compound & symmetry & system & method & wire-grid polarizer extinction ratio at 193 nm [dB] & transmission of the wire grid at 193 nm [%] \\
\hline
Y2WO6 & #150 & gap: HSE06, wavelength: 193, period: 100, width: 30, height: 150 & Meep, on r²SCAN with the gap of HSE06 & 34.1 & 27 \\
NaTi2SbO6 & #146 & - & Meep, on r²SCAN with the gap of HSE06 & 32.0 & 26 \\